formula & space group & system & functional & remark & result & observed \\
\hline
PdCdAs & F-43m & (210) surface & r²SCAN & - & surface energy 0.65 J/m² & - \\
Cs4Cd2GeSiTe8 & P-42m & - & r2SCAN+rVV10 & - & shear modulus 10 GPa; elastic modulus 26 GPa & - \\
In$_{7}$As$_{5}$S$_{3}$ & R3m, #160 & temperature: 300, grain: 50 & Boltzmann equation in PET-MAD, on a structure that the potential relaxed and DFT didn't & - & isotropic average of the lattice thermal conductivity κ$_{l}$ at 300 K from MLP-based BTE calculations 9.30 W m-1 K-1; Tr(κ$_{L}$)/3 of the isotope-pure crystal at 300 K from the phonon Boltzmann equation with an ML interatomic potential 9.31 W m-1 K-1; average fractional linewidth Γ/ω at T = 300 K from the phonon BTE with an ML potential 1.38 %; proportion of lattice thermal conductivity due to interband phonon tunnelling at 300 K (Boltzmann transport, machine-learned interatomic potential) 1.98 %; τ$_{4ph}$⁻¹/τ$_{tot}$⁻¹ for heat-carrying phonons at T = 300 K (machine-learned potential, Boltzmann equation) 16.3 %; cutoff MFP giving half of the total lattice thermal conductivity at 300 K by the BTE with a machine-learned force field 201.8 nm & - \\
Fe$_{2}$Pd & Fd$\bar{3}$m, #227 & - & r²SCAN & - & net magnetic moment μ 1.99 μB per atom & - \\
(101)-oriented Zr$_{2}$OsIrSb$_{2}$ surface & P$\bar{4}$m2, #115 & - & r²SCAN & - & surface energy 1.55 J/m² & - \\
Tb$_{2}$GeH$_{3}$ & Cmcm, #63 & - & r²SCAN & 4f moments left out & net magnetic moment μ 0.00 μB per atom & - \\
Nb$_{3}$As$_{2}$Te$_{2}$ & R$\bar{3}$m, #166 & - & optB86b-vdW & - & ΔH$_{f}$ -0.56 eV per atom & - \\
Ca4MgHgAs4 & P21 & - & r²SCAN & - & ΔH$_{f}$ -1.14 eV per atom & - \\
ZnSi$_{36}$C$_{36}$ & P$\bar{3}$m1, #164 & - & HSE06 & - & mean atomic volume 10.4 Å³ per atom & - \\
LuTaO$_{4}$ & P2/c, #13 & - & HSE06 & - & net magnetic moment μ 0.00 μB per atom & - \\
wurtzite AlP & P6$_{3}$mc, #186 & temperature: 300 & Boltzmann equation in r2SCAN+rVV10 & - & mean phonon thermal conductivity κ$_{ph}$ at 300 K calculated using r2SCAN with van der Waals corrections 94.7 W m-1 K-1; lowest directional κ$_{L}$ at 300 K (r2SCAN, phonon BTE) 90.03 W m-1 K-1; highest-to-lowest directional ratio of lattice thermal conductivity κ$_{l}$ at 300 K obtained by solving the BTE with r2SCAN force constants 1.08; mean relative phonon linewidth at 300 K (BTE, r2SCAN) 0.30 %; off-diagonal share of the lattice thermal conductivity at 300 K from r2SCAN Boltzmann transport 0.00 % & AlP (zincblende, F-43m): thermal conductivity 0.9 W/(cm K) \\
Sr$_{2}$Si$_{5}$N$_{8}$ & Cc, #9 & - & r²SCAN & - & net magnetic moment μ 0.00 μB per atom & - \\
TiMo2C3 & P-6m2 & - & r²SCAN & - & mean atomic volume 10.2 Å³ per atom & - \\
LaScSi$_{2}$O$_{4}$N$_{2}$ & C2/c, #15 & temperature: 300 & Boltzmann equation in PET-MAD, on a structure that the potential relaxed and DFT didn't & - & proportion of lattice thermal conductivity due to interband phonon tunnelling at 300 K (Boltzmann transport, machine-learned interatomic potential) 6.43 %; τ$_{4ph}$⁻¹/τ$_{tot}$⁻¹ for heat-carrying phonons at T = 300 K (machine-learned potential, Boltzmann equation) 3.4 %; cutoff MFP giving half of the total lattice thermal conductivity at 300 K by the BTE with a machine-learned force field 40.1 nm; 300 K lattice thermal conductivity (LTC) along a from the Peierls–Boltzmann equation using a machine-learned potential 6.30 W m-1 K-1; lattice thermal conductivity along the b axis at 300 K from the Boltzmann transport equation with a machine-learning potential 6.08 W m-1 K-1; κ$_{ph}$ ∥ c (300 K, BTE, ML potential) 8.56 W m-1 K-1 & - \\
Cu$_{6}$Ge$_{2}$HI$_{7}$ & P3m1, #156 & - & r2SCAN with independent particles and HSE06's gap, at long wavelengths & - & independent-particle birefringence Δn in the long-wavelength limit 0.076; static refractive index in the independent-particle approximation 2.52 & - \\
spinel Mg$_{2}$SiO$_{4}$ & - & temperature: 300 & r²SCAN & - & r2SCAN Boltzmann-transport lattice thermal conductivity κ$_{l}$ along the best-conducting direction at 300 K 33.34 W m-1 K-1; isotopically pure average lattice thermal conductivity at 300 K (r2SCAN, BTE) 34.60 W m-1 K-1; relative weight of four-phonon processes in the scattering of heat-conducting phonons at 300 K (r2SCAN Boltzmann transport) 3.5 %; phonon mean-free-path at a normalised accumulated thermal conductivity of 0.5 at 300 K (Peierls–Boltzmann equation, r²SCAN) 61.7 nm; BTE-calculated LTC along the a axis at 300 K using r2SCAN 33.34 W m-1 K-1; κ$_{lat}$,b (300 K, BTE, r2SCAN) 33.34 W m-1 K-1 & Mg2SiO4 (forsterite, Pnma): thermal conductivity 3.3 W/(m K) (ceramic) \\